DFT results

[GGA-PBEsol] ScZn2 (space group P6/mmm): density of electronic states g(E) within roughly 0.2 eV on either side of the Fermi level = 0.711 states/eV per atom, ⟨vF⟩ = 4.669 10⁵ m/s, Voigt–Reuss–Hill shear modulus = 57.12 GPa, VRH Young's modulus = 140.6 GPa, elastic stiffness c11 = 194.0 GPa, elastic stiffness c12 = 49.18 GPa
[HSE06 hybrid DFT] W₃TiC₄ (space group Cmm2): density of electronic states g(E) within roughly 0.2 eV on either side of the Fermi level = 0.476 states/eV per atom
[PBEsol+SOC] TiCuZn (space group P6₃/mmc): density of electronic states g(E) within roughly 0.2 eV on either side of the Fermi level = 0.675 states/eV per atom
[r2SCAN meta-GGA] LaHf2Zn (space group P4/mmm): density of electronic states g(E) within roughly 0.2 eV on either side of the Fermi level = 0.646 states/eV per atom, ⟨vF⟩ = 3.332 10⁵ m/s, isotropically averaged Drude plasma energy = 3.557 eV, in-plane Drude plasma frequency = 3.772 eV, direction-averaged ρλ = 17.59 10⁻¹⁶ Ω m², ρλ figure of merit for basal-plane transport = 15.95 10⁻¹⁶ Ω m²